Computed values

Task: estimate the r²SCAN on HSE06 geometries result for the N(B)-V(B) associate in h-BN (at the measured lattice, charge 0, spin 1/2, about Cs symmetry, nucleus: B with 3 N at 1.39 to 1.49 Å, 1.39 Å from the atom with the most spin).
Answer: ¹¹B quadrupolar coupling constant C_Q 3.41 MHz and local spin population from Voronoi analysis 0.011 electrons